Compound  System  Theory  Remark  Result
single-layer SnS2 capped with an oppositely oriented MgCl2 monolayer in the AbC AcB arrangement  sites labeled bottom to top, uppercase for anions and lowercase for cations, strained to the same lattice parameter  HSE06 on r2SCAN+rVV10 geometries  not checked against measurements  VBM vs. upper vacuum level (at 0.28 of Γ→M) -7.315 eV; contribution of layer 1 from the bottom to the valence band maximum 100 %; contribution of layer 2 from the bottom to the valence band maximum 0.00 %; CBM at M vs. vacuum (top surface) -4.851 eV; CBM weight on layer 1 from the bottom 99 %; CBM weight on layer 2 from the bottom 1 %
a parallel bilayer of CdI2-type ZnBr2 on GaSe in AbbA BcA stacking  sites lettered from the bottom, anions in capitals, strained to a common lattice  r2SCAN+rVV10  not checked against measurements  E_VBM relative to the top-surface vacuum level, at k = Γ + 0.21(K − Γ) -5.968 eV; contribution of layer 1 from the bottom to the valence band maximum 96 %; contribution of layer 2 from the bottom to the valence band maximum 4 %; CBM at M vs. vacuum (top surface) -3.527 eV; CBM weight on layer 1 from the bottom 52 %; CBM weight on layer 2 from the bottom 48 %
bilayer of MoSiGeN4 (N-Si-N-Mo-N-Ge-N from the bottom) on WSi2N4 in AbBcBbA BcCaCcB stacking  sites labeled bottom to top, uppercase for anions and lowercase for cations, strained to the same lattice parameter  optB86b-vdW  not checked against measurements  VBM relative to the vacuum level above -5.649 eV; conduction band edge with respect to the vacuum level above the slab -4.475 eV
In2SSe bilayer of GaSe-type layers in AbbA BccB stacking, the lower layer Se-In-In-S and the upper S-In-In-Se from the bottom  atomic planes listed from the bottom, A/B/C for anions and a/b/c for cations  HSE06 on r2SCAN+rVV10 geometries  not checked against measurements  E_VBM relative to the top-surface vacuum level, at k = Γ + 0.11(K − Γ) -6.307 eV; contribution of layer 1 from the bottom to the valence band maximum 53 %; contribution of layer 2 from the bottom to the valence band maximum 47 %; zone-center conduction-band minimum (CBM) measured from the upper-surface vacuum level -4.215 eV; CBM weight on layer 1 from the bottom 45 %; CBM weight on layer 2 from the bottom 55 %
antiparallel bilayer of H-WTe2 on PtS2 in AbC BaB stacking  sites labeled bottom to top, uppercase for anions and lowercase for cations, strained to the same lattice parameter  rev-vdW-DF2 with spin-orbit coupling  not checked against measurements  VBM at K relative to the vacuum level above -4.648 eV; contribution of layer 1 from the bottom to the valence band maximum 6 %; contribution of layer 2 from the bottom to the valence band maximum 94 %; CBM energy at 0.70 of the distance from Γ to K, referenced to the top-surface vacuum level -4.481 eV; CBM weight on layer 1 from the bottom 95 %; CBM weight on layer 2 from the bottom 5 %
antiparallel bilayer of H-WTe2 on HfS2 in AbC BaB stacking  sites labeled bottom to top, uppercase for anions and lowercase for cations, strained to the same lattice parameter  optB86b-vdW  not checked against measurements; rough, as the gap is nearly or fully closed  VBM relative to the vacuum level above -4.901 eV; conduction band edge with respect to the vacuum level above the slab -4.948 eV
SnS-type PbSnSSe monolayer with Sn and Se on top and Pb and S on the bottom  relaxed from a polar initial structure  LDA  not checked against measurements; it has no polar well  VBM relative to the vacuum level above -4.511 eV; conduction band edge with respect to the vacuum level above the slab -3.708 eV
4-layer GaSe slab in the AbbA/BccB/CbbC/BccB stacking order  atomic planes listed from the bottom, A/B/C for anions and a/b/c for cations  r2SCAN+rVV10  not checked against measurements  E_VBM relative to the top-surface vacuum level, at k = Γ + 0.07(K − Γ) -5.505 eV; contribution of layer 1 from the bottom to the valence band maximum 14 %; contribution of layer 2 from the bottom to the valence band maximum 36 %; contribution of layer 3 from the bottom to the valence band maximum 36 %; contribution of layer 4 from the bottom to the valence band maximum 14 %; zone-center conduction-band minimum (CBM) measured from the upper-surface vacuum level -3.785 eV
HfSSe-GaSe heterobilayer in AbbA BcA stacking with HfSSe uppermost, its S atoms at the interface, Hf in the middle and Se outermost  sites labeled bottom to top, uppercase for anions and lowercase for cations, strained to the same lattice parameter  optB86b-vdW  not checked against measurements  VBM relative to the vacuum level above -5.979 eV; conduction band edge with respect to the vacuum level above the slab -5.154 eV
bilayer of GaSe-type GaInS2 (S-In-Ga-S from the bottom) on PtSe2 in AbC BaaB stacking  sites labeled bottom to top, uppercase for anions and lowercase for cations, strained to the same lattice parameter  rev-vdW-DF2  not checked against measurements  VBM relative to the vacuum level above -5.468 eV; conduction band edge with respect to the vacuum level above the slab -4.392 eV
a parallel bilayer of GaSe-type AlSe on GaSe in AbbA BccB stacking  sites lettered from the bottom, anions in capitals, strained to a common lattice  optB86b-vdW  not checked against measurements  VBM relative to the vacuum level above -5.684 eV; conduction band edge with respect to the vacuum level above the slab -4.053 eV
a bilayer of PtSSe (S-Pt-Se from the bottom) in AbC AbC stacking  sites lettered from the bottom, anions in capitals  optB86b-vdW  not checked against measurements  VBM relative to the vacuum level above -4.885 eV; conduction band edge with respect to the vacuum level above the slab -4.395 eV
ZrSSe(Se-Zr-S)/ZrS2 in AbC AbC stacking, ZrSSe on top and its atoms listed from the bottom  sites labeled bottom to top, uppercase for anions and lowercase for cations, strained to the same lattice parameter  HSE06 on r2SCAN+rVV10 geometries  not checked against measurements  VBM at Γ relative to the vacuum level above -6.386 eV; contribution of layer 1 from the bottom to the valence band maximum 0.00 %; contribution of layer 2 from the bottom to the valence band maximum 100 %; CBM at M vs. vacuum (top surface) -5.056 eV; CBM weight on layer 1 from the bottom 62 %; CBM weight on layer 2 from the bottom 38 %
bilayer of MoSiGeN4 (N-Ge-N-Mo-N-Si-N from the bottom) on MoSi2N4 in AbBcBbA CbBaBbC stacking  sites labeled bottom to top, uppercase for anions and lowercase for cations, strained to the same lattice parameter  rev-vdW-DF2 with spin-orbit coupling  not checked against measurements  VBM at Γ relative to the vacuum level above -4.944 eV; contribution of layer 1 from the bottom to the valence band maximum 98 %; contribution of layer 2 from the bottom to the valence band maximum 2 %; vacuum-aligned CBM at K (top-side vacuum reference) -3.946 eV; CBM weight on layer 1 from the bottom 0.00 %; CBM weight on layer 2 from the bottom 100 %
heterobilayer of SnSSe over SnSe2, stacked AbC BaC, with atomic planes S, Sn, Se from the bottom up in the upper layer  sites labeled bottom to top, uppercase for anions and lowercase for cations, strained to the same lattice parameter  rev-vdW-DF2 with spin-orbit coupling  not checked against measurements  VBM at Γ relative to the vacuum level above -5.835 eV; contribution of layer 1 from the bottom to the valence band maximum 99 %; contribution of layer 2 from the bottom to the valence band maximum 1 %; CBM at M vs. vacuum (top surface) -5.415 eV; CBM weight on layer 1 from the bottom 44 %; CBM weight on layer 2 from the bottom 56 %
AbA BcB-stacked Janus bilayer MoSSe (S-Mo-Se/Se-Mo-S)  compressed along the stacking direction at 1 GPa, stacking written bottom first, anions in caps  rev-vdW-DF2  not checked against measurements  VBM relative to the vacuum level above -6.043 eV; conduction band edge with respect to the vacuum level above the slab -4.816 eV
heterobilayer of SnSSe over HfSe2, stacked AbC AcB, with atomic planes S, Sn, Se from the bottom up in the upper layer  sites labeled bottom to top, uppercase for anions and lowercase for cations, strained to the same lattice parameter  r2SCAN+rVV10  not checked against measurements  VBM at Γ relative to the vacuum level above -5.598 eV; contribution of layer 1 from the bottom to the valence band maximum 100 %; contribution of layer 2 from the bottom to the valence band maximum 0.00 %; CBM at M vs. vacuum (top surface) -5.102 eV; CBM weight on layer 1 from the bottom 1 %; CBM weight on layer 2 from the bottom 99 %
4-layer GaS with AbbA CaaC AbbA BaaB stacking  atomic planes listed from the bottom, A/B/C for anions and a/b/c for cations  rev-vdW-DF2  not checked against measurements  VBM relative to the vacuum level above -5.929 eV; conduction band edge with respect to the vacuum level above the slab -4.176 eV
bilayer of GaSe-type GaInSe2 (Se-Ga-In-Se from the bottom) on GaSe-type GaInSe2 (Se-In-Ga-Se from the bottom) in AbbA BccB stacking  atomic planes listed from the bottom, A/B/C for anions and a/b/c for cations  r2SCAN+rVV10  not checked against measurements  E_VBM relative to the top-surface vacuum level, at k = Γ + 0.14(K − Γ) -5.987 eV; contribution of layer 1 from the bottom to the valence band maximum 49 %; contribution of layer 2 from the bottom to the valence band maximum 51 %; zone-center conduction-band minimum (CBM) measured from the upper-surface vacuum level -4.476 eV; CBM weight on layer 1 from the bottom 49 %; CBM weight on layer 2 from the bottom 51 %
heterobilayer of SnSSe over PtSe2, stacked AbC BaC, with atomic planes S, Sn, Se from the bottom up in the upper layer  sites labeled bottom to top, uppercase for anions and lowercase for cations, strained to the same lattice parameter  r2SCAN+rVV10  not checked against measurements  E_VBM relative to the top-surface vacuum level, at k = Γ + 0.34(K − Γ) -5.704 eV; contribution of layer 1 from the bottom to the valence band maximum 89 %; contribution of layer 2 from the bottom to the valence band maximum 11 %; CBM at M vs. vacuum (top surface) -5.030 eV; CBM weight on layer 1 from the bottom 5 %; CBM weight on layer 2 from the bottom 95 %
bilayer of GaSe-type GaInTe2 (Te-In-Ga-Te from the bottom) on GaSe-type GaInTe2 (Te-Ga-In-Te from the bottom) in AbbA BccB stacking  atomic planes listed from the bottom, A/B/C for anions and a/b/c for cations  optB86b-vdW  not checked against measurements  VBM relative to the vacuum level above -5.125 eV; conduction band edge with respect to the vacuum level above the slab -4.261 eV
single GaSe-type AlSe layer on a single ZrS2 layer in parallel orientation and AbC AbbA registry  sites labeled bottom to top, uppercase for anions and lowercase for cations, strained to the same lattice parameter  rev-vdW-DF2 with spin-orbit coupling  not checked against measurements  E_VBM relative to the top-surface vacuum level, at k = Γ + 0.24(K − Γ) -6.005 eV; contribution of layer 1 from the bottom to the valence band maximum 16 %; contribution of layer 2 from the bottom to the valence band maximum 84 %; CBM at M vs. vacuum (top surface) -5.326 eV; CBM weight on layer 1 from the bottom 99 %; CBM weight on layer 2 from the bottom 1 %
heterobilayer of PtSSe over HfS2, stacked AbC BaC, with atomic planes S, Pt, Se from the bottom up in the upper layer  sites labeled bottom to top, uppercase for anions and lowercase for cations, strained to the same lattice parameter  rev-vdW-DF2  not checked against measurements  VBM relative to the vacuum level above -5.595 eV; conduction band edge with respect to the vacuum level above the slab -4.849 eV
bilayer of GaSe-type Ga2SSe (S-Ga-Ga-Se from the bottom) on ZrS2 in AbC AbbA stacking  sites labeled bottom to top, uppercase for anions and lowercase for cations, strained to the same lattice parameter  LDA  not checked against measurements  VBM relative to the vacuum level above -5.916 eV; conduction band edge with respect to the vacuum level above the slab -5.309 eV